{"formula": "hydroxylated monoclinic HfO2(001), with 7.6 bridging OH per nm²", "case": "band of the O-H stretch of OH bonded to two Hf (one mode per cell) at the reacting site before the step O-H* + O-MoO2Cl* → (O)2MoO2* + HCl (earlier: MoO2Cl2 binds at O-H and loses Cl as HCl), 1.1 nm² cell", "xc": "rev-vdW-DF2", "remark": "not checked against measurements", "infrared intensity (per cell, field normal to the surface) [km/mol]": 28}
{"formula": "Ru(acac)3* ⟶ Ru(acac)2* + acac* over Ru(0001) at a precoverage of 5.7 CO nm⁻²", "case": "1.59 nm² cell, acac: acetylacetonate", "xc": "harmonic transition-state theory on r²SCAN+rVV10//rev-vdW-DF2", "remark": "the same calculation in rev-vdW-DF2 missed its lab check on clean surfaces' barriers; the path may rise further; only an estimate, as no saddle converged; may be too fast, as any rise to the separated fragments isn't counted", "log10 of the forward rate constant in s⁻¹ (200 °C)": 1.4, "log10 of the forward rate constant in s⁻¹ (300 °C)": 3.3, "log10 of the forward rate constant in s⁻¹ (400 °C)": 4.7}
{"formula": "α-quartz SiO2(10-10) with 7.6 vicinal silanols per nm²", "case": "etch step (*O)3SiF + HF(g) → (*O)2SiF2 + *OH (HF breaking the Si-O back bond, with a neighbouring group of the surface as the proton's relay), 1.31 nm² cell", "xc": "HSE06-D3(BJ)//r²SCAN+rVV10 with a CCSD(T) cluster correction", "remark": "not checked against measurements", "adsorption energy before reaction (negative if bound) [eV]": -0.63, "reaction energy (from the separated reactants to the product) [eV]": -0.31}
{"formula": "cubic diamond (carbon)", "case": "interstitial Fe atom, q = +2, no scattering by free electrons or holes", "xc": "PBEsol (partly with r²SCAN force constants) + T-matrix and Boltzmann transport", "remark": "the same calculation in r2SCAN missed its lab check on dopants that give free carriers; from a small supercell, whose images affect the defect strongly", "lattice thermal conductivity at 300 K (1e17 defects/cm³) [W/(m K)]": 2280, "lattice thermal conductivity at 300 K (1e18 defects/cm³) [W/(m K)]": 2030, "lattice thermal conductivity at 300 K (1e19 defects/cm³) [W/(m K)]": 1150, "lattice thermal conductivity at 300 K (1e20 defects/cm³) [W/(m K)]": 353}
{"formula": "inward H diffusion at Mo(111)", "case": "most weakly bound H of a 15.5 atoms/nm² adlayer (8 per cell), others left on the surface, from its most stable site ≤2.15 Å deep to the most stable one 2.15–4.3 Å deep, no tunneling", "xc": "rev-vdW-DF2 + harmonic transition-state theory", "remark": "not checked against measurements; the saddle leads to a state with another adatom moved", "log10 of the rate constant in s⁻¹ (200 °C)": 9.6, "log10 of the rate constant in s⁻¹ (300 °C)": 10.3, "log10 of the rate constant in s⁻¹ (400 °C)": 10.7}
{"formula": "clean AlN(10-10) surface", "case": "ordered monolayer of the carboxylic acid C3H6O2 (R-COOH → RCOO* + H*, R = ethyl, H* on a surface anion)", "xc": "rev-vdW-DF2", "remark": "not checked against measurements; a small difference, which magnifies errors", "reaction energy per added molecule (on going from 2.59 to 3.24 per nm², negative if favourable) [eV]": -4.6, "reaction energy per added molecule (on going from 3.24 to 4.32 per nm², negative if favourable) [eV]": -2.5}
{"formula": "O vacancy with added N near the interface of Al2O3 on GaAs(001) terminated by Ga", "case": "0.1 Å into the amorphous Al2O3 from interface 1, the upper cation-terminated (001) face of GaAs against Al2O3", "xc": "DFT-HSE06", "remark": "one site in one model", "net spin moment (charge state 0) [μB]": 1, "length of the N atom's shortest bond, to Al (charge state 0) [Å]": 1.871, "intrinsic atomic orbital (IAO) charge of the N atom (charge state 0) [e]": -0.68, "largest Hirshfeld spin of one atom, on N (charge state 0) [μB]": 0.65}
{"formula": "wurtzite zinc monoxide", "sg": "P6_3mc", "case": "substitutional Rh impurity at the Zn site, charge +1, spin 1, about C3v symmetry, nucleus: O with 3 Zn at 2.01 Å and 1 Rh at 2.07 Å, 2.07 Å from the atom with the most spin", "xc": "DFT-HSE06", "isotropic ¹⁷O hyperfine coupling a [MHz]": -0.28, "axial ¹⁷O hyperfine coupling b (A∥ = a + 2b) [MHz]": 1.45, "quadrupole coupling eQVzz/h of ¹⁷O [MHz]": -3.43, "field-gradient asymmetry η": 0.00, "net spin on the atom (in its Voronoi cell) [electrons]": -0.002, "net p spin on the atom (in its PAW sphere) [electrons]": -0.007}
{"formula": "P on Cl's site in free-standing monolayer BiOCl", "xc": "rev-vdW-DF2", "remark": "a further charge may be stable", "most stable charge with Fermi level in mid gap [e]": 2}
{"formula": "amorphous In-Ga-Zn oxide (In:Ga:Zn = 2:1:2)", "case": "metal atom (of those within 4 Å) whose 1s level changes most at an O vacancy (charge +2)", "xc": "LAK on r²SCAN geometries", "remark": "such values missed their lab check; a learned potential made the glass; some sites include a lasting rearrangement of the glass", "size of the quadrupole coupling C_Q of ⁷¹Ga (mean over 4 sites where that is Ga) [MHz]": 22.7, "size of the quadrupole coupling C_Q of ⁷¹Ga (lowest of 4 sites where that is Ga) [MHz]": 18.0, "size of the quadrupole coupling C_Q of ⁷¹Ga (highest of 4 sites where that is Ga) [MHz]": 35.0, "scatter (1σ) of the size of the quadrupole coupling C_Q of ⁷¹Ga (over 4 sites where that is Ga) [MHz]": 8.2}
{"formula": "W2C", "sg": "P-31m", "case": "interstitial N, another low site, N next to 6 W and 1 C, host C displaced off the lattice sites, 2.02 Å from the nearest ideal W site", "xc": "PBEsol on rescaled r²SCAN geometries", "remark": "not checked against measurements; the lowest interstitial has a host atom off its site, which may take a high barrier to reach", "relative energy (above r2SCAN's most stable site, which has N next to 6 W, host C displaced off the lattice sites; without zero-point energy) [eV]": 0.04}
{"formula": "Al(acac)(CH3)2* dissociating to Al(acac)(CH3)* + CH3* at Rh(100)", "case": "acac: acetylacetonate", "xc": "rev-vdW-DF2", "Al-C distance in the transition state (breaking bond) [Å]": 2.78, "magnitude of the transition state's imaginary frequency (rigid slab) [cm-1]": 80, "net Bader charge on the adsorbate in the transition state [e]": 0.27, "zero-point correction to the forward barrier [eV]": -0.02}
{"formula": "amorphous In-Ga-O with In:Ga = 1:2", "case": "O atom (bonded to 2 In and 2 Ga; 3.16 Å from the defect) at an O vacancy holding one H (charge +1; as H on metal; the missing O was bonded to 3 Ga; nearest metals Ga at 1.6 Å, Ga at 2.8 Å, Ga at 2.9 Å, In at 3.1 Å and Ga at 3.5 Å)", "xc": "HSE06 on r²SCAN geometries", "remark": "such values missed their lab check; a learned potential made the glass; the sign means little, as η is near 1", "quadrupole coupling C_Q of ¹⁷O [MHz]": 1.90}
{"formula": "an N vacancy near the interface of Si4O5N2 on Si(001)", "case": "3.0 Å into the amorphous Si4O5N2 from interface 2, at a site bonded to 3 Si, Fermi level at the VBM of Si, against N2 molecules", "xc": "HISS", "remark": "one site in one model; the defect moves or rebonds away from this site; its rebonding leaves an atom further out short of a bond; not checked against measurements", "formation energy (charge 0) [eV]": 3.66, "formation energy (charge -1) [eV]": 4.60}